Calculated properties

Mg3 Se2 Te1 (Imm2) was studied in MS2, where its hole effective mass (harmonic mean over directions) equals 0.765 m_0.
Within optB88-vdW, Al1 Ga4 P5 (I-4m2) is found to have a hole effective mass (harmonic mean over directions) of 0.219 m_0.
Within LDA, F3 H1 Li4 (Pm-3m) is found to have a hole effective mass (harmonic mean over directions) of 1.899 m_0, a Hill-averaged shear modulus G_H of 61.80 GPa, a Young's modulus E in the Hill approximation of 146.3 GPa, an elastic stiffness constant C11 of 151.3 GPa and an elastic stiffness constant C12 of 39.98 GPa.
Hf1 K2 Li2 Se4 (C2/m) was studied in HSE12 (remark: doubtful), where its hole effective mass (harmonic mean over directions) equals 0.561 m_0.
Hg1 Se3 Zn2 (Cc) was studied in LDA, where its hole effective mass (harmonic mean over directions) equals 0.115 m_0.
Within r²SCAN, F6 K2 Mg1 Zn1 (Fm-3m) (remark: doubtful) is found to have a hole effective mass (harmonic mean over directions) of 4.833 m_0.
Within r2SCAN+D3(BJ)-ATM, B7NAs6 (R3) is found to have a hole effective mass (harmonic mean over directions) of 0.342 m_0.
Hf2 S2 Se4 Zr1 (Cm) was studied in mBEEF, where its hole effective mass (harmonic mean over directions) equals 0.697 m_0 and its mixing enthalpy with respect to Cm Hf2ZrS6 and Cm Hf2ZrSe6 equals 2.928 meV/atom.